Task: estimate the DFT (r2SCAN) result for Hf3ZrN3 [R3m, #160].
Answer: density of states within about 0.4 eV of the Fermi energy 0.420 states/eV per atom

Q: What does r2SCAN+D3(BJ) give for a substitutional tellurium impurity at the selenium site (site 3 of 4) in δ-gallium monoselenide [P63mc, #186] (site fraction 1/24)?
A: The unit-cell parameter a is 3.767 angstrom, the c-axis lattice parameter is 32.30 angstrom, the average nearest-neighbor distance at the 3-coordinate dopant site is 2.620 angstrom and the per-atom volume change ΔV/V_0 is 1.034 %.

Task: estimate the DFT-PBEsol result for the (001) face of W2Mo [Cmcm, #63] (d_slab = 11.1 Å).
Answer: calculated bandgap 0.00 eV

Task: estimate the r2SCAN+rVV10 result for VNiGa [I4mm].
Answer: volume 12.3 Å³ per atom